Simulation summary

Formula & System & Theory & Remark & Result \\
\hline
clean InSb(110) surface & reaction SiH4(g) → SiH3* + H* (dissociative adsorption; SiH3 goes to the Sb atom and H to the In atom) at two bonded surface atoms (bare In and bare Sb), 1.80 nm² surface cell & r2SCAN+rVV10 & not checked against measurements & adsorption energy of the reactant before it reacts (negative values mean binding) -0.30 eV; energy of reaction, from isolated reactants to product 0.68 eV; E_rxn at the most stable site found (product vs. separated reactants) -0.19 eV \\
clean AlAs(110) surface & reaction GaCl3(g) → GaCl2* + Cl* (dissociative adsorption; GaCl2 goes to the As atom and Cl to the Al atom) at two bonded surface atoms (bare Al and bare As), 1.36 nm² supercell & HSE06-D3(BJ)//r2SCAN+rVV10 & not checked against measurements & ΔE_ads of the pre-reaction complex (negative when bound) -2.94 eV \\
clean InN(10-10) surface & reaction N2H4(g) → N2H3* + H* (dissociative adsorption; N2H3 goes to the In atom and H to the N atom) at two top atoms that face each other across a trough (bare In and bare N), 1.61 nm² surface cell & HSE06-D3(BJ)//r2SCAN+rVV10 & not checked against measurements & adsorption energy of the reactant before it reacts (negative values mean binding) -1.81 eV; energy of reaction, from isolated reactants to product -2.39 eV \\
hydroxylated wurtzite ZnO(0001) (5.6 bridging OH nm⁻²) & reaction O-H* + SiH(NMe2)3 → O-SiH(NMe2)2* + HNMe2 (first ligand exchange), 1.08 nm² surface cell & RPBE//r2SCAN+rVV10 & not checked against measurements; a more strongly bound state lies off this path; the polar slab has an unscreened field & adsorption energy of the reactant before it reacts (negative values mean binding) 1.04 eV \\
β-Si3N4(0001) with 6.0 NH2 and 6.0 NH per nm² & reaction N-H* + Y(MeCp)3 → N-Y(MeCp)2* + MeCpH (first ligand exchange), 1.50 nm² cell & r2SCAN+rVV10 & not checked against measurements & ΔE_ads of the pre-reaction complex (negative when bound) -1.11 eV; net energy change from isolated reactants to isolated products 0.55 eV; E_rxn at the preferred site among those considered (non-interacting reactants to non-interacting products) 0.23 eV; E(adsorbed products before desorption) − E(separated reactants) -0.07 eV; E_des of the gas-phase product 0.62 eV \\
hydroxylated hexagonal La2O3(0001) (10.0 OH nm⁻²) & reaction O-TaCl4* + H2O → O-TaCl3(OH)* + HCl (co-reactant's ligand exchange; following O-H* + TaCl5 → O-TaCl4* + HCl; the grafted Ta is bonded to two O of the surface; one surface proton has also moved), 1.20 nm² surface cell & ωB97M-V//r2SCAN+rVV10 & not checked against measurements; that state lies past the path's highest saddle & adsorption energy of the reactant before it reacts (negative values mean binding) -0.83 eV \\
θ-phase TaN(0001) with one monolayer of NH occupying the lattice sites of the next N layer & reaction N-Ta(NMe2)4* + N → N-Ta(NMe2)3(NMeCH2)* + NH (hydrogen abstraction by a radical; following N-H* + Ta(NMe2)5 → N-Ta(NMe2)4* + HNMe2; the grafted Ta is bonded to one N of the surface), 0.89 nm² surface cell & RPBE//r2SCAN+rVV10 & not checked against measurements; its electronic state is in doubt & adsorption energy of the reactant before it reacts (negative values mean binding) -0.04 eV; E(separated products) − E(separated reactants) -0.21 eV; energy of reaction from isolated reactants to adsorbed products, before any product desorbs -0.71 eV; desorption energy of the gas-phase product 0.50 eV \\
α-cristobalite SiO2(101) slab with a surface concentration of 4.9 F atoms per nm² & ligand transfer F* + AlH(CH3)2 → H* + AlF(CH3)2, which hands H to a top Si atom (originally bonded to 3 O and 1 F), 1.63 nm² surface cell & ωB97M-V//r2SCAN+rVV10 with a CCSD(T) cluster correction & not checked against measurements & ΔE_ads before reaction (negative if bound) -0.50 eV; energy of reaction between the separated reactants and the separated products -0.50 eV; energy of reaction from the isolated reactants to the adsorbed products, without desorption -1.06 eV; desorption energy of the volatile product 0.56 eV \\